According to vdW-DF-cx, W2Mo2SSe7 in P3m1 (-1.5% biaxial strain in the (0001) plane) has a calculated band gap E$_{g}$ of 0.7 eV.